{"formula": "H-terminated Si(111) with one H per top-layer Si atom", "case": "etch step H2O2(g) → H2O (near the surface, with no covalent bond to it) + O (on its neighbour Si and the site's own Si), with the surface's Si-Si (the named bond) parted (the first reaction of H2O2 near the Si-Si back bond of (*Si)3SiH), 1.15 nm² supercell", "xc": "r2SCAN+rVV10", "remark": "not checked against measurements", "pre-reaction adsorption energy, negative for a bound state [eV]": -0.20, "reaction energy with the separated reactants as the zero of energy [eV]": -4.57}
{"formula": "α-cristobalite SiO₂(101) surface with a single-silanol density of 4.9 nm⁻²", "case": "reaction O-Hf(NEt2)3* + NH3 → O-Hf(NH2)(NEt2)2* + HNEt2 (co-reactant's ligand exchange; following O-H* + Hf(NEt2)4 → O-Hf(NEt2)3* + HNEt2; the grafted Hf is bonded to one O and one OH of the surface), 1.63 nm² supercell", "xc": "rev-vdW-DF2//r2SCAN+rVV10", "remark": "not checked against measurements", "adsorption energy prior to reaction, negative for binding [eV]": -0.64, "E_rxn (separated products vs. separated reactants) [eV]": 0.29, "E(separated products, best site found) − E(separated reactants) [eV]": -0.06, "reaction energy from separated reactants to adsorbed products, before desorption [eV]": -0.04, "energy of desorption of the gaseous product [eV]": 0.33}